Calculations on C3TiVW (P3m1, trigonal) with r²SCAN yield a formation energy of -0.5 eV/atom.